DFT results

MACE-MPA-0 (machine-learned potential) run on Sr4In2N (space group I41/amd) finished: formation energy from the elements = -0.5 eV per atom
r2SCAN+rVV10 run on H2Ca2O3 (space group #164), ε_[11-20] = -0.8%, uniaxial finished: unit-cell parameter a = 3.473 Å, c-axis lattice parameter = 7.878 Å, crystal density = 2.641 g/cm³, mean nearest-neighbour distance = 1.562 Å, shortest Ca–X distance (X in the first shell) = 2.327 Å, maximum distance from Ca to its first-shell neighbors = 2.439 Å
SevenNet-l3i5 (machine-learned potential) run on La3Pt2CuIn3 (space group #189) finished: formation energy from the elements = -0.8 eV per atom
DFT (PBEsol) run on Fe2AgGa3 (space group #123), (110)-layered antiferromagnetic order finished: density of states within about 0.4 eV of the Fermi energy = 0.770 states/eV per atom, max. atomic spin moment ms = 0.972 μ_B, energy relative to the ferromagnetically initialized state = -5.58 meV per Fe atom
DFT (PBEsol) run on LaPtSbO6 (space group #149) (remark: doubtful) finished: reciprocal of the direction-averaged inverse hole effective mass = 2.341 m₀
AM05 run on La2S2Te (space group #139) finished: calculated VBM–CBM gap = 1.2 eV
MVS run on CaRu2BSi2 (space group #123) finished: density of states within about 0.2 eV of the Fermi energy = 0.301 states/eV per atom
PBEsol+DMFT run on AgCu2O4 (space group #74), biaxially strained by -0.5% in the (010) plane finished: calculated VBM–CBM gap = 0.0 eV